Calculated properties

According to HISS, C on O's site next to a vacancy of O in alpha-quartz SiO2 (space group P3221) (net spin 1 μB at charge -1 and 0 μB at charge -2) (remark: such barriers missed their lab check, and real ones can be far lower) has a classical thermal barrier for electron capture from the 1D configuration-coordinate model, starting charge state -1 of 0.01 eV and a Marcus barrier for electron capture in charge state -1 of 0.01 eV.

According to PBEsol (partly with r²SCAN force constants) + T-matrix and Boltzmann transport, Te_C in C (space group Fd-3m) (charge +1, 1 unpaired electron, no free-carrier scattering) (remark: the same calculation in r2SCAN missed its lab check on dopants that give free carriers; leaves out scattering by the defect's spin or reorientation; from a small supercell, whose images affect the defect strongly) has a critical defect density nc for a 10% loss of lattice thermal conductivity (LTC) at room temperature of 7e+17 cm⁻³ and a critical defect density nc for a 50% loss of lattice thermal conductivity (LTC) at room temperature of 1.1e+19 cm⁻³.

According to HSE06 on r²SCAN geometries, an O atom (bonded to 3 In at 2.04 to 2.22 Å) in a-InGaZnO (In:Ga:Zn = 4:1:1) (defect-free, quenched sample 7) (remark: such values missed their lab check; a learned potential made the glass) has an oxygen-17 quadrupolar coupling C_Q of 5.40 MHz.

According to r²SCAN+rVV10, the band of the skeletal bend at C bonded to two C and N (mixed with the skeletal bend at CH bonded to two C; skeletal bend at Hf bonded to N and six O; the 3rd highest in wavenumber of 3 such; one mode per cell) at the reacting site after the step OH* + aniline → NHPh* + H2O on hydroxylated m-HfO2(-111) surface (OH coverage: 2.3 nm⁻² terminal, 2.3 nm⁻² bridging) (1.3 nm² cell) (remark: not checked against measurements; the product may have lower forms) has a surface-normal component of the infrared intensity per cell of 0.4 km/mol.

According to HSE06 hybrid DFT, an O vacancy holding one H (charge 0; as H on metal; the missing O was bonded to 1 In, 1 Ga and 1 Zn; nearest metals Ga at 1.7 Å, Zn at 1.9 Å, In at 2.5 Å, In at 3.7 Å and In at 3.9 Å) in amorphous In-Ga-Zn oxide (In:Ga:Zn = 2:1:1) (remark: not checked against measurements; a learned potential made the glass; it may ionize in a larger cell) has an energy of charge state q minus the mean energy of states q−1 and q+1 (q is never stable when positive) of 2.05 eV.

According to rev-vdW-DF2, the surface reaction Al(CH3CH(CH2)CH3)3Cl(ads) → Al(CH3CH(CH2)CH3)2Cl(ads) + CH3CH(CH2)CH3(ads) on aluminum-terminated NiAl(100) (remark: this method puts whole depositions too far uphill) has a reaction energy relative to isolated adsorbed species, without coadsorbate interactions of -1.08 eV.

At the r2SCAN meta-GGA level, Zr_Ti in Ti2N (space group P42/mnm) (rich limits set by the pure elements or spontaneous vacancies, ignoring other compounds) (remark: not checked against measurements) shows a defect formation energy of dissolved Zr, Ti-rich chemical potentials, bulk Zr reference of 0.60 eV and a defect formation energy of dissolved Zr, N-rich chemical potentials, bulk Zr reference of -1.60 eV.

According to ωB97M-V/C-PCM//B3LYP-D4, the aqueous oxidation of the Si-H bond of Si-H on the dimer of a nine-atom cage cut from Si(100) and capped with H (a cluster model of silicon) by H2O2 with NH3 (3 further explicit waters, etchant at 1 mol/L, its parts already together, multistep oxidation) (remark: this method missed its lab check) has a ΔGRC relative to isolated reactants (T = 25 °C) of 31.9 kJ mol⁻¹, a first transition-state free energy referenced to the reactants at infinite separation (silicon–oxygen bond formation, 25 °C) of 70.5 kJ mol⁻¹, a relative Gibbs energy of the intermediate adduct (25 °C, separated reactants taken as zero) of 60.5 kJ mol⁻¹ and a G(product complex) − G(separated reactants) at 25 °C of -375.0 kJ mol⁻¹.

At the optB88-vdW//rev-vdW-DF2 level, (CH3)2NNH2* → N(CH3)2* + NH2* on PF3-precovered Ru(0001) (2.9 PF3/nm²) (1.02 nm² cell) (remark: the same calculation in rev-vdW-DF2 missed its lab check on clean surfaces' barriers; any barrier to entering the layer is left out) shows a transition-state energy referenced to the vapor-phase reactant of -1.80 eV.

According to rev-vdW-DF2, an ordered monolayer of the phosphonic acid C8H19O3P (R-PO(OH)2 → RPO3H* + H*, R = octyl, H* on a surface anion) on clean β-Ga2O3(010) (4.37 molecules per nm², 3 per cell) (remark: not checked against measurements; the uncoated surface has a lower, rebuilt form; protons moved, so the layer isn't quite the equation's product) has a reaction energy per molecule relative to the uncoated surface and gas-phase molecules (negative = favorable) of -3.78 eV and a monolayer formation energy per unit area from the uncoated surface and the gas (negative if favourable) of -16.5 eV/nm².

According to r2SCAN meta-GGA, an O atom (bonded to 2 Ga and 1 Zn; 3.61 Å from the defect) at an O vacancy with one H 2.3 Å away (charge -1; as H on metal; the missing O was bonded to 2 Ga and 1 Zn; the metals nearest to the vacant site are Zn at 1.2 Å, Ga at 1.7 Å, Ga at 2.5 Å, Ga at 3.0 Å and Ga at 3.1 Å) in amorphous Ga-Zn oxide (Ga:Zn = 2:1) (remark: such values missed their lab check; a learned potential made the glass; metals trap two of the electrons) has an oxygen-17 quadrupolar coupling C_Q of 5.11 MHz and an electric field gradient asymmetry parameter of 0.85.

At the rev-vdW-DF2 level, the band of the bend of CH bonded to two C and W (the 6th highest in wavenumber of 7 such; one mode per cell) at the reacting site after the step aniline → NHPh* + H* (aniline dissociates at a bond to H) on bare tungsten (110) substrate (1.1 nm² cell) (remark: not checked against measurements; the product may have lower forms) shows a surface-normal component of the infrared intensity per cell of 3.6 km/mol.

According to r²SCAN-D4//ωB97X-D3(BJ), the ligand-exchange pathway from RuH2F3 + AlH3 to RuH3F2 + AlH2F in the gas phase (remark: not checked against measurements; a species has a lower, rearranged form; a species is a high-lying doublet, not what would really form) has a H(products) − H(reactants) at 298 K of -289.0 kJ mol⁻¹.

At the HSE06//r²SCAN+rVV10 level, H/ML-MoS2 at 2.9 H per nm² (1.40 nm² cell) (remark: a rebuilt layer, which a real surface needn't reach) shows an E_vac(modified) − E_vac(unmodified), each relative to the potential deep in the slab of -0.44 eV.

At the RPBE level, H in bcc Nb (lattice diffusion) (remark: the same calculation in r2SCAN missed its lab check) shows an E(substitutional H) − E(most stable H state there) of 2.34 eV and a relative stability of the H interstitial (energy above the lowest-energy H state there) of 0.00 eV.

According to LAK ΔSCF on r²SCAN geometries, the nearest metal to an H on metal at an O vacancy holding one H (charge -1; with two electrons trapped on metals) in a-InGaZnO (In:Ga:Zn = 2:1:2) (remark: not checked against measurements; a learned potential made the glass; without the cell's charged background, about 0.2 eV higher per unit of positive charge; most sites may ionize in a larger cell; some sites include a lasting rearrangement of the glass; most sites are probably less stable than at charge +1) has an avg. ΔBE(Ga 2p) (7 Ga sites, vs. mean Ga BE of the defect-free film) of 0.01 eV, a lowest Ga 2p binding energy shift among 7 Ga sites with respect to the Ga average in the defect-free film of -0.30 eV, a maximum ΔEB(Ga 2p) over 7 Ga-occupied sites, referenced to the mean for Ga in the defect-free film of 0.26 eV, a chemical shift of the Ga 2p binding energy with respect to its average in the defect-free film, averaged over the 4 Ga atoms bound to 3 O and 1 H of 0.02 eV and a chemical shift of the Ga 2p binding energy with respect to its average in the defect-free film, averaged over the 3 Ga atoms bound to 4 O and 1 H of 0.01 eV.

According to harmonic transition-state theory on rev-vdW-DF2, CH3CH* → CH2CH* + H* on Hf/N-terminated HfN(100) (remark: this method missed its lab check on barriers) has a base-10 logarithm of the forward reaction rate constant in s⁻¹ at 200 °C of 7.4, a base-10 logarithm of the forward reaction rate constant in s⁻¹ at 300 °C of 8.3, a base-10 logarithm of the forward reaction rate constant in s⁻¹ at 400 °C of 8.9 and a log10(k_rev/s⁻¹) at 300 °C, per site at unit coverages of 5.4.

According to r²SCAN+rVV10//rev-vdW-DF2, atomic Cl on Ni-precovered (7.8 nm⁻²) Ni/Si-terminated NiSi(111) (1.16 nm² cell) (remark: the same calculation in rev-vdW-DF2 missed its lab check on clean surfaces) has a ΔE_ads (negative for stable adsorption) of -4.13 eV and an E_ads − E_ads(clean surface), positive if weaker of -0.15 eV.

According to r2SCAN meta-GGA, an O atom (bonded to 1 Ga and 2 Zn; 2.85 Å from the defect) at an O vacancy holding two H (charge +2; as one H on metal and a hydroxyl; the missing O was bonded to 2 Ga and 1 Zn; nearest metals Ga at 1.7 Å, Ga at 1.9 Å, Zn at 2.3 Å, Zn at 2.7 Å and Ga at 3.4 Å) in amorphous gallium-zinc oxide (1:1 Ga:Zn) (remark: not checked against measurements; a learned potential made the glass; without the cell's charged background, about 0.2 eV higher per unit of positive charge; with the core hole its sign may differ) has an initial-state contribution to the O 1s binding energy shift from the average over O atoms in the defect-free film of -0.17 eV and a defect-induced initial-state shift in the O 1s binding energy of the same atom of 0.15 eV.

At the HSE06 hybrid DFT level, the (Pt_Si + Se_Si) complex in Si-I (charge +1, spin 1/2, about C1 symmetry, nucleus: Pt with 3 Si at 2.32 to 2.34 Å and 1 Se at 2.52 Å, part of the defect and with the most spin) (remark: sensitive to the k-mesh) shows a Voronoi spin population of the atom of 0.244 electrons, a s-orbital spin population in the atom's PAW sphere of -0.001 electrons, an atomic p spin population ρp (PAW sphere) of 0.028 electrons and a d-orbital spin population in the atom's PAW sphere of 0.069 electrons.

According to r²SCAN ΔSCF on r²SCAN+rVV10 geometries, a C atom (in a molecule with no bond to the surface; bonded to 3 H and C; one of 2 alike) of intact adsorbed tricarbonyl(2,3-dimethylbutadiene)ruthenium on hydroxylated α-Al2O3(0001) surface with 15.3 bridging OH groups per nm² (coverage 0.73 per nm²) (remark: its lab check passed, but had no case like this) has a C 1s binding energy (referenced to the vacuum level of the adsorbate-free surface, calibrated to one measured line) of 289.25 eV.

At the DLPNO-CCSD(T)/CBS//B3LYP-D4 plus ωB97M-V/SMD solvation with no outer waters level, the solution-phase reaction [Sb(OH)6]⁻ + C2H2O4 ⇌ [Sb(C2O4)(OH)4]⁻ + 2 H2O in water (ligand, in any protonation state: oxalate) (remark: not checked against measurements, and ωB97M-V/SMD's mean absolute error on binding constants is 9.3 log units) shows a decadic logarithm of Keq at 25 °C of 12.1.

According to transition-state theory on r²SCAN+rVV10, the ligand transfer F* + HCOOH → HCOO* + HF, which hands HCOO to a top Ga atom (originally bonded to 5 F) on GaF3(01-12) at its fivefold site (2.01 nm² cell) (remark: this method missed its lab check on barriers; a lower path may exist) has a log10 k (k in s⁻¹) at 150 °C, starting from the adsorbed state of -2.2, a log10 k (k in s⁻¹) at 250 °C, starting from the adsorbed state of 0.6 and a log10 k (k in s⁻¹) at 350 °C, starting from the adsorbed state of 2.4.

According to ωB97M-V/C-PCM//B3LYP-D4, the aqueous cleavage of the Si-O bond of SiF3-OSO2OH (a cluster model of SiO2 in sulfuric acid) by HF (3 further explicit waters, etchant at 1 mol/L, associative path) (remark: this method missed its lab check) has a relative Gibbs energy of the intermediate adduct (25 °C, separated reactants taken as zero) of -44.0 kJ mol⁻¹ and a G(product complex) − G(separated reactants) at 25 °C of -35.6 kJ mol⁻¹.

According to transition-state theory on rev-vdW-DF2//r²SCAN+rVV10, the reaction O-SnBr3* + H2O → O-SnBr2(OH)* + HBr (co-reactant's ligand exchange; following O-H* + SnBr4 → O-SnBr3* + HBr; the grafted Sn is bonded to one O and one OH of the surface) on hydroxylated In2O3 (bixbyite) (111), 3.4 bridging OH/nm^2 (1.78 nm² cell) (remark: r2SCAN+rVV10 missed its lab check on barriers; a higher saddle may lie on the way; a lower path may exist; the barrier may be largely the molecule's release from another site; the products lie above the transition state) has a log10 k (s⁻¹) for barrier crossing from the adsorbed state, 400 °C of 4.0.

According to r²SCAN with a full core hole, an O atom (neighbours In at 2.11 Å (which has 5 O), In at 2.25 Å (6 O), In at 2.30 Å (5 O), In at 2.34 Å (6 O); 2.25 Å from the defect) at an O vacancy (charge +2; the missing O was bonded to 4 In; nearest metals In at 2.3 Å, In at 2.7 Å, In at 2.7 Å, In at 2.8 Å and In at 3.4 Å) in amorphous indium-zinc oxide (5:1 In:Zn) (remark: such values missed their lab check; a learned potential made the glass) has an O K-edge onset energy relative to that of the same atom in the defect-free cell of 0.18 eV and a shift in the center of gravity of the O K-edge absorption relative to the same atom without the defect of -0.40 eV.

According to rev-vdW-DF2, the reaction Al(N(CH3)2)3* → Al(N(CH3)2)2* + N(CH3)2* on Al-terminated RuAl(100) precovered with 14.9 Al per nm² (1.61 nm² cell) (remark: this method missed its lab check on clean surfaces' barriers; the surface itself rearranges; the layer is metastable) has a forward barrier Ea,fwd, referenced to the adsorbed reactant of 0.87 eV.

At the PBE0-D3(BJ)/SMD//B3LYP-D4 level, the aqueous cleavage of the Si-Ge bond of Si(OH)-Ge at a corner of a ten-atom cage cut from silicon and capped with H, as on a (111) face, with Si elsewhere (a cluster model of SiGe) by F⁻ (3 further explicit waters, etchant at 1 mol/L, associative path) (remark: this method missed its lab check; ωB97M-V's barriers for Ge and SiGe are far above those from measured etch rates) shows a Gibbs free energy of activation ΔG‡ at 25 °C for the greatest climb from the reactants or any previously reached minimum of 60.0 kJ mol⁻¹ and a per-bond log10 TST rate (rate in s⁻¹) for 1 M etchant at T = 25 °C of 2.3.

According to rev-vdW-DF2//r²SCAN+rVV10, SiH2Cl2 adsorbate on the (110) face of fluorinated rutile GeO2, 5.6 terminal F/nm² and 5.6 bridging F/nm² (coverage 0.93 per nm², intact) (remark: not checked against measurements; depends on the slab's thickness; at best metastable, as a reacted form is lower in r2SCAN+rVV10) has a binding energy to the surface (negative if bound) of -0.31 eV.

According to PBE0-D3(BJ)/SMD//B3LYP-D4, the H3PO4-assisted Si-O hydrolysis step in aqueous etching of SiO2 (modeled by the SiF3-OSi(OSiH3)3 cluster) (3 further explicit waters, etchant at 1 mol/L, associative path) (remark: this method missed its lab check; no saddle was found, so a constrained structure stands in for it) has a first transition-state free energy referenced to the reactants at infinite separation (silicon–oxygen bond formation, 25 °C) of 33.0 kJ mol⁻¹.

At the G0W0@ωB97X-D3(BJ)//ωB97X-D3(BJ) level, gaseous GeF4(NHMe2) (name: (dimethylamine)tetrafluorogermanium) shows an IE of occupied level 7, numbered from the top with degenerate levels merged of 15.1 eV, an IE of occupied level 8, numbered from the top with degenerate levels merged of 15.2 eV, an IE of occupied level 9, numbered from the top with degenerate levels merged of 15.6 eV, an IE of occupied level 10, numbered from the top with degenerate levels merged of 15.8 eV, an IE of occupied level 11, numbered from the top with degenerate levels merged of 16.8 eV and an IE of occupied level 12, numbered from the top with degenerate levels merged of 17.0 eV.

At the HSE06 hybrid DFT level, As_Se in ordered Mg0.25Zn0.75Se (space group P-43m) (an ordered alloy) (remark: not checked against measurements) shows a PL FWHM (300 K, electron capture, initial charge 0) of 0.40 eV.